The etch step H2O2(g) → H2O (near the surface, with no covalent bond to it) + O (on its neighbour Ge and the site's own Si), with the surface's Ge-Si parted (the first reaction of H2O2 near the Si-Ge dimer bond of (*Ge)2(*GeH)SiH) on Si0.5Ge0.5(100)-(2×1), with one H on each dimer atom (at a site where one Si atom starts bonded to H at 1.49, Ge at 2.38, Ge at 2.39, Ge at 2.44 Å, 1.22 nm² cell) was studied in HSE06-D3(BJ)//r2SCAN+rVV10 with a ωB97M-V cluster correction (remark: r2SCAN+rVV10 missed its lab check on barriers; another bond may react more easily; one random arrangement of the alloy), where its ΔE‡ relative to the adsorbed state equals 1.31 eV, its energy of the transition state relative to the isolated reactants equals 1.08 eV, its energy barrier for the back reaction equals 5.38 eV and its overall barrier height, max(Ej − Ei) for state j after state i equals 1.31 eV.
The reaction O-H* + NiCp2 → O-Ni(C5H5)* + CpH (first ligand exchange) on hydroxylated α-cristobalite SiO2(101) with 4.9 single silanols per nm² (surface cell area 1.63 nm²) was studied in RPBE//r2SCAN+rVV10 (remark: r2SCAN+rVV10 missed its lab check on barriers), where its transition-state energy relative to the adsorbed state equals 1.33 eV, its apparent activation energy (TS relative to the separated reactants) equals 1.50 eV and its overall kinetic barrier for reaction and desorption (largest cumulative climb between any state and a later one) equals 1.50 eV.
The reaction OH* + AcOH → OAc* + H2O (AcOH = acetic acid) on a-TiO2 (4.1 OH/nm²) (1.46 nm² surface unit cell) was studied in optB88-vdW//r2SCAN+rVV10 (remark: r2SCAN+rVV10 missed its lab check on barriers; one patch of a glass that a learned potential made), where its ΔE‡ (from the adsorbed state) equals 0.23 eV and its apparent barrier (transition state vs. separated reactants) equals -1.05 eV.
Within HSE06-D3(BJ)//r2SCAN+rVV10 with a ωB97M-V cluster correction, the etch step (*Si)2(*SiH)Si(OH) + H2O(g) + NH3(g) → (*Si)(*SiH)Si(OH)2 + *SiH + NH3(g) (H2O breaking the Si-Si back bond, with NH3 as the proton's relay) on dimerized Si(100)-(2×1) with one terminal Si-H bond per dimer atom (1.18 nm² supercell) (remark: r2SCAN+rVV10 missed its lab check on barriers; a higher saddle may lie on the way; the saddle covers only a later part of the step) is found to have an intrinsic activation barrier (referenced to the adsorbed reactants) of 1.56 eV and an E(TS) − E(separated reactants) of 0.61 eV.
Within optB88-vdW//r2SCAN+rVV10, the reaction Ru(tmm)(CO)3 → Ru(tmm)(CO)2* + CO* (with further changes of bonds; Ru(tmm)(CO)3 = tricarbonyl(trimethylenemethane)ruthenium) on clean (001) surface of C54-type TiSi2 (1.57 nm² surface unit cell) (remark: r2SCAN+rVV10 missed its lab check on barriers; a higher saddle may lie on the way; other bonds change too; the slab has a lower form) is found to have a ΔE‡ (from the adsorbed state) of 0.46 eV and an apparent barrier (transition state vs. separated reactants) of -2.18 eV.
The reaction N-H* + SiH2Cl2 → N-SiH2Cl* + HCl (first ligand exchange) on β-Si3N4 (0001) surface with NH2 and NH densities of 6.0 and 6.0 nm⁻², respectively (surface cell area 1.50 nm²) was studied in RPBE//r2SCAN+rVV10 (remark: r2SCAN+rVV10 missed its lab check on barriers; the saddle may be that of another motion), where its transition-state energy relative to the adsorbed state equals 0.39 eV, its apparent activation energy (TS relative to the separated reactants) equals 0.86 eV, its reverse activation barrier measured from the adsorbed final state equals 0.38 eV and its overall kinetic barrier for reaction and desorption (largest cumulative climb between any state and a later one) equals 0.86 eV.
The reaction iPrOH → OiPr* + H* (by O-H scission; iPrOH = isopropanol) on Cu (111), bare (0.88 nm² surface unit cell) was studied in optB88-vdW//r2SCAN+rVV10 (remark: r2SCAN+rVV10 missed its lab check on barriers), where its ΔE‡ (from the adsorbed state) equals 1.15 eV and its apparent barrier (transition state vs. separated reactants) equals 0.55 eV.
The reaction [CH3O]* + Ru(EtCp)2 → EtCp* + [CH3O]Ru(EtCp) (Ru(EtCp)2 = bis(ethylcyclopentadienyl)ruthenium) at a full inhibitor layer of trimethoxy(propyl)silane (bound by Si(nPr)(OMe)3 → SiC5H13O2* + CH3O*; 1.7 per nm²) on pristine TiN(100) (1.78 nm² surface unit cell) was studied in optB88-vdW//r2SCAN+rVV10 (remark: not checked against measurements; from a constrained structure, not a true saddle; its electronic state is in doubt), where its ΔE‡ (from the adsorbed state) equals 6.09 eV.
The reaction SiH3CH3(g) → SiH2CH3* + H* (dissociative adsorption; SiH2CH3 goes to the C atom and H to the Si atom) at an atom of a step's edge and the lower terrace's nearest (bare Si and bare C) on otherwise H-covered 4H-SiC(000-1) with bilayer steps (2.62 nm² cell) was studied in HSE06-D3(BJ)//r2SCAN+rVV10 (remark: r2SCAN+rVV10 missed its lab check on barriers; a barrierless path may exist; a lower path may exist; the saddle may be that of another motion), where its transition-state energy relative to the adsorbed state equals 0.01 eV, its apparent activation energy (TS relative to the separated reactants) equals -0.89 eV, its activation energy for the back reaction equals 2.26 eV and its overall kinetic barrier (largest cumulative energy climb between any state and a later one) equals 0.01 eV.
Within HSE06-D3(BJ)//r2SCAN+rVV10, the reaction Mo(CO)6 → Mo(CO)5* + CO on a-Ta2O5 (4.7 OH/nm²) (1.27 nm² surface unit cell) (remark: r2SCAN+rVV10 missed its lab check on barriers; one patch of a glass that a learned potential made; the slab has a lower form) is found to have a ΔE‡ (from the adsorbed state) of 1.29 eV and an apparent barrier (transition state vs. separated reactants) of 0.29 eV.
The reaction C2F3O2* → CF3* + CO2 at a full inhibitor layer of CF3COOH (bound by CF3COOH → C2O2F3* + ½ H2; 6.3 per nm²) on Ru (0001), bare (1.57 nm² surface unit cell) was studied in optB88-vdW//r2SCAN+rVV10 (remark: r2SCAN+rVV10 missed its lab check on layers' densities and losses; other bonds change too), where its energy barrier to reaction equals 2.12 eV and its E_rxn, separated final state equals -0.04 eV.
Within r2SCAN+rVV10, the ligand transfer F* + AlCl(CH3)2 → Cl* + AlF(CH3)2, which hands Cl to the added Hf atom (originally bonded to 6 F) on HfF4(100) + 1 HfF4 unit (surface unit cell of 1.52 nm²) (remark: this method missed its lab check on barriers; a barrierless path may exist; a higher saddle may lie on the way; a lower path may exist) is found to have a ΔE‡ relative to the adsorbed state of 0.36 eV, an energy of the transition state relative to the isolated reactants of -1.36 eV, a reverse reaction barrier with the products still adsorbed of 0.58 eV and an overall barrier height with desorption, max(Ej − Ei) for state j after state i of 1.98 eV.
The reaction NH3(g) + H* → NH2* + H2(g) (exchange with a surface group; the molecule's H atom bonds to the surface group's H atom, and the rest of the molecule stays on the surface) at a surface Ga atom on otherwise bare GaN(11-20) (surface cell area 1.14 nm²) was studied in HSE06-D3(BJ)//r2SCAN+rVV10 (remark: not checked against measurements; a higher saddle may lie on the way; the barrier may be largely the molecule's release from another site; the saddle covers only a later part of the step), where its transition-state energy relative to the adsorbed state equals 1.79 eV, its apparent activation energy (TS relative to the separated reactants) equals -0.14 eV, its reverse activation barrier measured from the adsorbed final state equals 0.06 eV and its overall kinetic barrier for reaction and desorption (largest cumulative climb between any state and a later one) equals 1.82 eV.
Within HSE06-D3(BJ)//r2SCAN+rVV10 with a CCSD(T) cluster correction, the reaction Cl* + H* → HCl(g) (recombinative desorption) at neighbouring atoms of two dimers in one row (Si-Cl and Sn-H) on otherwise hydrogen-terminated Si(001) 2x1 surface (surface cell area 2.36 nm²) (remark: r2SCAN+rVV10 missed its lab check on barriers; the saddle may be that of another motion) is found to have a ΔE‡ of 2.31 eV and a reverse activation barrier measured from the adsorbed final state of 0.04 eV.
Within RPBE//r2SCAN+rVV10, the reaction Ga (adatom) + In (top layer) → Ga (top layer) + In (adatom) (an adatom's exchange into the top layer) on bare InN(11-20) (surface cell area 1.40 nm²) (remark: not checked against measurements) is found to have a barrier height with respect to an intermediate of 1.11 eV, an activation energy for the back reaction of 2.22 eV and an overall kinetic barrier (largest cumulative energy climb between any state and a later one) of 1.11 eV.
Within r2SCAN+rVV10, the reaction C2H5* → H* + C2H4(g) (β-hydride elimination; the group's β H atom goes to a surface As atom that is bonded to its site) at two bonded surface atoms (Ga-C2H5 and bare As) on otherwise bare GaAs(110) (surface cell area 1.35 nm²) (remark: not checked against measurements) is found to have a ΔE‡ of 1.48 eV, a reverse activation barrier measured from the adsorbed final state of 0.47 eV and an overall kinetic barrier for reaction and desorption (largest cumulative climb between any state and a later one) of 1.53 eV.
The reaction OH* + aniline → NHPh* + H2O (surface group's replacement) on hydroxylated monoclinic ZrO2(-111) surface with a bridging OH density of 4.5 nm⁻² (surface cell area 1.33 nm²) was studied in RPBE//r2SCAN+rVV10 (remark: not checked against measurements; the barrier may be largely the molecule's release from another site; the product isn't quite the equation's), where its transition-state energy relative to the adsorbed state equals 0.44 eV, its apparent activation energy (TS relative to the separated reactants) equals 0.30 eV, its reverse activation barrier measured from the adsorbed final state equals 0.02 eV and its overall kinetic barrier for reaction and desorption (largest cumulative climb between any state and a later one) equals 1.00 eV.
The etch step CCl4(g) → CCl3 (near the surface, with no covalent bond to it) + Cl (on 1 Al), where the CCl3 is held as a cation (CCl4 breaking its C-Cl bond) on pristine α-Al2O3(0001) (surface unit cell of 1.37 nm²) was studied in rev-vdW-DF2//r2SCAN+rVV10 (remark: not checked against measurements), where its ΔE‡ relative to the adsorbed state equals 0.35 eV, its energy of the transition state relative to the isolated reactants equals -0.27 eV and its overall barrier height, max(Ej − Ei) for state j after state i equals 0.35 eV.
Within HSE06-D3(BJ)//r2SCAN+rVV10, the reaction SiH3CH3(g) → SiH2CH3* + H* (dissociative adsorption; SiH2CH3 goes to the Ga atom and H to the Ge atom) at the two atoms of one dimer (bare Ge and bare Ga) on clean Ge(001)-2×1 (2.56 nm² cell) (remark: r2SCAN+rVV10 missed its lab check on barriers; one fragment hasn't reached its own site) is found to have a transition-state energy relative to the adsorbed state of 0.76 eV, an apparent activation energy (TS relative to the separated reactants) of 0.18 eV and an overall kinetic barrier (largest cumulative energy climb between any state and a later one) of 0.76 eV.
Within ωB97M-V//r2SCAN+rVV10, the reaction Al(CH3)3(g) → Al(CH3)2* + CH3* (dissociative adsorption; Al(CH3)2 goes to the As atom and CH3 to the Al atom) at two bonded surface atoms (bare Al and bare As) on clean AlAs(110) (1.36 nm² cell) (remark: r2SCAN+rVV10 missed its lab check on barriers) is found to have a transition-state energy relative to the adsorbed state of 0.22 eV, an apparent activation energy (TS relative to the separated reactants) of -1.38 eV, an activation energy for the back reaction of 0.33 eV and an overall kinetic barrier (largest cumulative energy climb between any state and a later one) of 0.22 eV.
The ligand transfer F* + Sn(acac)2 → acac* + SnF(acac), which hands acac to a top Zr atom (originally bonded to 6 F) on (100) surface of β-ZrF4 (surface unit cell of 1.54 nm²) was studied in ωB97M-V//r2SCAN+rVV10 (remark: r2SCAN+rVV10 missed its lab check on barriers; a lower path may exist), where its ΔE‡ relative to the adsorbed state equals 0.03 eV, its energy of the transition state relative to the isolated reactants equals -1.82 eV, its reverse reaction barrier with the products still adsorbed equals 1.13 eV and its overall barrier height with desorption, max(Ej − Ei) for state j after state i equals 1.71 eV.
Within RPBE//r2SCAN+rVV10, the reaction SiH4(g) + H* → SiH3* + H2(g) (exchange with a surface group; the molecule's Si atom gives one of its own H atoms to the leaving group, and takes the surface's) at a surface Ge atom on Ge(111) surface with H termination (surface cell area 1.25 nm²) (remark: not checked against measurements) is found to have a transition-state energy relative to the adsorbed state of 2.26 eV, an apparent activation energy (TS relative to the separated reactants) of 2.37 eV, a reverse activation barrier measured from the adsorbed final state of 2.44 eV and an overall kinetic barrier for reaction and desorption (largest cumulative climb between any state and a later one) of 2.37 eV.
The ligand transfer Cl* + Al(CH3)3 → CH3* + AlCl(CH3)2, which hands CH3 to a top Zn atom (originally bonded to 4 Cl) on δ-ZnCl2 (100) slab (surface unit cell of 1.82 nm²) was studied in HSE06-D3(BJ)//r2SCAN+rVV10 (remark: r2SCAN+rVV10 missed its lab check on barriers), where its ΔE‡ relative to the adsorbed state equals 0.47 eV, its energy of the transition state relative to the isolated reactants equals -0.10 eV, its reverse barrier height referenced to an intermediate equals 0.05 eV and its overall barrier height with desorption, max(Ej − Ei) for state j after state i equals 1.06 eV.
Within PBE0-D3(BJ) on r2SCAN+rVV10 geometries, the reaction Si-CH3 + NH3 → Si-NH2 + CH4 of one molecule with one Si-CH3 bond in organosilicate glass (SiCOH) with one methyl group to each Si (modelled as Si22C22O33H66) (mean over 2 typical bonds) (remark: barely checked against measurements; the glass is a bond-switching model; probably about 0.2 eV too low, to judge by coupled cluster on molecules; the molecule may have easier ways to react; at some sites it includes the molecule's move from another atom, where it may react more easily) is found to have a barrier to reaction from the molecule's energetically most favourable state beside the bond of 2.11 eV.